Q: What does r2SCAN+rVV10 give for the tetragonal (P42/nmc) phase of ZrO2 doped with Lu on 6.25% of cation sites, with 1.56% of the O sites vacant for charge compensation (stress-free, one quasi-random Zr30Lu2O63 cell)?
A: The average Bader charge per Lu atom is 2.24 e, the average Bader charge per Zr atom is 2.69 e and the average Bader charge per O atom is -1.35 e.